DFT results

formula; symmetry; case; functional; remark; result
ditantalum nitride; P-31m; S in an interstitial position, most stable site, S takes a site of N and pushes that atom out, S next to 6 Ta and 1 N, host N displaced off the lattice sites; r²SCAN; rough, from a coarse k-mesh; trace of the relaxation volume tensor 14.1 Å³
(101) face of α-cristobalite (SiO2) bearing 4.9 single silanols (≡Si–OH) per square nanometre; -; "reaction O-Si(SiCl3)Cl2* + H2O + NH3 → O-Si(SiCl3)Cl(OH)* + NH3·HCl (co-reactant's ligand exchange; following O-H* + Si2Cl6 → O-Si(SiCl3)Cl2* + HCl; the grafted Si is bonded to one O of the surface; SiCl3 = trichlorosilyl), 1.63 nm² cell"; transition-state theory on HSE06-D3(BJ)//r2SCAN+rVV10 with a ωB97M-V cluster correction; "r2SCAN+rVV10 missed its lab check on barriers; the products lie above the transition state"; "log10(k/s⁻¹) from the adsorbed state at 100 °C 10.0; log10(k/s⁻¹) from the adsorbed state at 200 °C 10.5; log10(k/s⁻¹) from the adsorbed state at 300 °C 10.8; log10(k/s⁻¹) from the adsorbed state at 400 °C 11.0"
monoclinic HfO2; P21/c; Lu on Hf's site next to S on O's site, charge 0, spin 1/2, on the O site with 3 Hf at a mean 2.08 Å, about C1 symmetry, nucleus: Hf with 6 O at 2.05 to 2.23 Å and 1 S at 2.44 Å, 2.44 Å from the atom with the most spin; r2SCAN on HSE06 geometries; "this charge is never the stable one; the isotropic part lacks core polarization"; "¹⁷⁷Hf Fermi contact hyperfine interaction 7.64 MHz; axial part (A∥ − A_iso)/2 of the ¹⁷⁷Hf hyperfine tensor 2.80 MHz"
amorphous Ga-Zn mixed oxide with a molar Ga-to-Zn ratio of 1:1; -; O atom (neighbours Ga at 1.80 Å (which has 4 O), Ga at 1.88 Å (4 O), Zn at 1.95 Å (5 O)), defect-free, quenched sample 4; r2SCAN ΔSCF; "not checked against measurements; a learned potential made the glass"; O 1s core-level shift (CLS) from the mean O binding energy in the pristine film 0.06 eV
InP (F-43m) with Ca on 1.56% of the In sites (3.1×10²⁰ cm⁻³); -; periodic array of neutral dopants, at the undoped r2SCAN+rVV10 lattice, no spin-orbit coupling; TASK on r2SCAN geometries; the same calculation in HSE06 missed its lab check; "calculated band gap change of the undoped host at the same hole concentration in a jellium background 0.007 eV; absorption-edge blueshift for the pristine host with as many holes and a uniform compensating background 0.220 eV; hole effective mass from the plasma frequency (undoped host in jellium, same p) 0.488 m_0; bare plasma energy of the undoped host with the same number of holes in jellium 0.931 eV"
amorphous Ga-Zn mixed oxide with a molar Ga-to-Zn ratio of 5:1; -; "O atom (bonded to 2 Ga and 1 Zn; 2.85 Å from the defect) at an O vacancy (charge 0; the missing O was bonded to 2 Ga and 1 Zn; nearest metals Ga at 1.4 Å, Ga at 1.6 Å, Zn at 2.3 Å, Ga at 2.8 Å and Ga at 3.2 Å)"; r²SCAN; "such values missed their lab check; a learned potential made the glass"; "¹⁷O quadrupole coupling C_Q (eQV_zz/h) 5.39 MHz; quadrupolar asymmetry parameter ηQ 0.69"
Si–F cleavage reaction of Si(OH)3-F with OH⁻ in water; -; 2 further explicit waters, etchant at 1 mol/L, associative path; ωB97M-V/SMD//B3LYP-D4; this method missed its lab check; "Eel(reactant complex) − Eel(separated reactants) -96.8 kJ mol⁻¹; relative electronic energy of TS1 (Si–O formation and H transfer, separated reactants set to zero) -52.7 kJ mol⁻¹; electronic energy of the adduct intermediate relative to the separated reactants -110.8 kJ mol⁻¹; electronic energy of the second transition state (Si–F bond breaking) with respect to the isolated reactants -93.3 kJ mol⁻¹; product complex (PC) electronic energy relative to infinitely separated reactants -120.5 kJ mol⁻¹"
rutile-type TiO2 with 1 Gd and 1 Ta substituted on the Ti sublattice per 16-formula-unit cell; -; lowest arrangement found, stress-free, space group Cm, the ideal rutile cell's axes a ≤ b, single domain at 0 K and fixed strain; r2SCAN+rVV10 with PBEsol's Born charges and ε∞; "this method missed its lab check; the rutile cell can't hold a distortion that may lower it; a very soft mode makes the permittivity uncertain along one axis; functionals disagree on how polar it is; the cell is polar, so this may be a frozen ferroelectric's response; undoped rutile TiO2 comes out much too soft"; "smallest principal value of the zero-frequency dielectric tensor 172; intermediate principal static relative permittivity 290; maximum static dielectric eigenvalue ε_max 385"
amorphous In-Ga-Zn-O (In:Ga:Zn = 3:1:1); -; "In atom (bonded to 4 O and 1 H; to 5 O without the defect; 1.80 Å from the defect) at an O vacancy with one H 2.1 Å away (charge -1; as H on metal; the missing O was bonded to 1 In and 3 Zn; the metals nearest to the vacant site are Zn at 1.6 Å, Zn at 1.9 Å, In at 2.0 Å, Zn at 2.7 Å and Zn at 3.3 Å)"; r²SCAN; "such values missed their lab check, which had only other elements; a learned potential made the glass; it may ionize in a larger cell; metals trap two of the electrons, and in HSE06 such forms are almost never as stable as charge +1"; "¹¹⁵In NQCC (C_Q) -289 MHz; quadrupolar asymmetry parameter ηQ 0.12"
amorphous In-Ga-Zn oxide (In:Ga:Zn = 10:1:1); -; "O atom (bonded to 4 In; 3.36 Å from the defect) at interstitial H (charge +1; as a hydroxyl; nearest metals In at 2.4 Å, In at 2.6 Å, In at 2.7 Å, In at 2.8 Å and In at 3.1 Å)"; r²SCAN; "not checked against measurements; a learned potential made the glass; without the cell's charged background, about 0.2 eV higher per unit of positive charge; with the core hole its sign may differ"; "O 1s XPS binding energy shift (initial-state approximation) referenced to the mean of all O sites in the defect-free film -0.03 eV; initial-state O 1s core-level shift (CLS) from the same atom's binding energy in the pristine structure 0.16 eV"
Ga2O3 (amorphous); -; "Ga atom (bonded to 4 O; 3.19 Å from the defect) at interstitial H (charge -1; as a hydroxyl; nearest metals Ga at 2.5 Å, Ga at 2.6 Å, Ga at 2.9 Å, Ga at 3.2 Å and Ga at 3.2 Å)"; r²SCAN; "such values missed their lab check; a learned potential made the glass; it may ionize in a larger cell; metals trap two of the electrons"; "⁷¹Ga quadrupole coupling constant (C_Q) -15.0 MHz; quadrupolar asymmetry parameter ηQ 0.81"
reaction AlCl3(g) + Si2Cl6(g) → Al(SiCl3)Cl2(g) + SiCl4(g); -; -; ωB97X-D3(BJ); -; "Al–Cl interatomic distance for the bond that reacts in the first reactant 2.07 angstrom; first-reactant Mayer bond order for the Al–Cl bond that undergoes reaction 1.27; q_Hirshfeld(Al) in the first reactant 0.54 e; length of the reacting Si–Si bond in the second reactant 2.31 angstrom; order of the reacting silicon-silicon bond in the second reactant from Mayer analysis 0.90; Hirshfeld partial charge on Si at the reaction site of the second reactant 0.24 e"